r2SCAN predicts that YPt₂Si₂ (P4/nmm, #129) has a Re ε_r at 633 nm wavelength of -2.2 and an imaginary part of the relative permittivity at 633 nm of 10. r2SCAN predicts that LaAg₃Au (P2₁/m, #11) has a Re ε_r at 633 nm wavelength of -8.7 and an imaginary part of the relative permittivity at 633 nm of 14. r2SCAN predicts that Y₆AgZn₅ (Cmmm, #65) has a Re ε_r at 633 nm wavelength of 0.69 and an imaginary part of the relative permittivity at 633 nm of 16. r2SCAN predicts that Y₂Al₂Sn (Cmmm, #65) has a Re ε_r at 633 nm wavelength of -2.7 and an imaginary part of the relative permittivity at 633 nm of 29. r2SCAN predicts that MgFeRh₂ (P4/mmm, #123) has a Re ε_r at 633 nm wavelength of 1.1 and an imaginary part of the relative permittivity at 633 nm of 33. r2SCAN gives Cr₂IrB₂ (Immm, #71) a Re ε_r at 633 nm wavelength of 8.2 and an imaginary part of the relative permittivity at 633 nm of 24. r2SCAN gives tetragonal Nb₅Ge₃ a Re ε_r at 633 nm wavelength of 1.5 and an imaginary part of the relative permittivity at 633 nm of 21. r2SCAN predicts that Sr₂Pd₄Ga₃Sn (P4̄m2, #115) has a Re ε_r at 633 nm wavelength of -14 and an imaginary part of the relative permittivity at 633 nm of 9.8. r2SCAN predicts that Y₂Fe₃Ni (R3̄m, #166) has a Re ε_r at 633 nm wavelength of -5.1 and an imaginary part of the relative permittivity at 633 nm of 19. r2SCAN predicts that BaRh₂Zn (R3m, #160) has a Re ε_r at 633 nm wavelength of -0.67 and an imaginary part of the relative permittivity at 633 nm of 17. r2SCAN predicts that LaAg₁₂ (I4/mmm, #139) has a Re ε_r at 633 nm wavelength of -16 and an imaginary part of the relative permittivity at 633 nm of 11. r²SCAN+rVV10 gives La₂SiTe (R3̄m, #166) a Re ε_r at 633 nm wavelength of 6.3 and an imaginary part of the relative permittivity at 633 nm of 6.7. r2SCAN gives Zr₂VPdN (P4/mmm, #123) a Re ε_r at 633 nm wavelength of 5.3 and an imaginary part of the relative permittivity at 633 nm of 21. r2SCAN predicts that ScMg₃Au₁₂ (P4/mmm, #123) has a Re ε_r at 633 nm wavelength of -13 and an imaginary part of the relative permittivity at 633 nm of 9.0. r2SCAN gives MgNiSi3 (Cmmm) a Re ε_r at 633 nm wavelength of 7.3 and an imaginary part of the relative permittivity at 633 nm of 15. r2SCAN gives Ni2Al2Si (P-3m1) a Re ε_r at 633 nm wavelength of 6.3 and an imaginary part of the relative permittivity at 633 nm of 16. r2SCAN predicts that Ca₂ZrPt₄Ga₃ (P4̄m2, #115) has a Re ε_r at 633 nm wavelength of -5.2 and an imaginary part of the relative permittivity at 633 nm of 16. r2SCAN gives YCu₂As₂O₄Se₂ (C2/m, #12) a Re ε_r at 633 nm wavelength of 12 and an imaginary part of the relative permittivity at 633 nm of 3.4. r2SCAN gives Zr6PtBi (Pm-3) a Re ε_r at 633 nm wavelength of -18 and an imaginary part of the relative permittivity at 633 nm of 26. r2SCAN gives Ag6AuIn (P-6m2) a Re ε_r at 633 nm wavelength of -21 and an imaginary part of the relative permittivity at 633 nm of 6.4. r2SCAN predicts that CuAuSe4 (P2/c) has a Re ε_r at 633 nm wavelength of 5.7 and an imaginary part of the relative permittivity at 633 nm of 13. r2SCAN predicts that Zn₃Ga₂Al (P6₃/mmc, #194) has a Re ε_r at 633 nm wavelength of -55 and an imaginary part of the relative permittivity at 633 nm of 12. r2SCAN gives Sc₂Co₃Al₉ (Cmcm, #63) a Re ε_r at 633 nm wavelength of 10 and an imaginary part of the relative permittivity at 633 nm of 24. r2SCAN predicts that TiSnSe (P4/nmm, #129) has a Re ε_r at 633 nm wavelength of 16 and an imaginary part of the relative permittivity at 633 nm of 20.